First-principles data

formula  symmetry  system  theory  workfunction [eV]
calcium copper indium silicide (Ca₃CuIn₃Si₂)  P6̄2m, hexagonal  (101̄0) slab, 6.2 Å thick  r²SCAN  3.5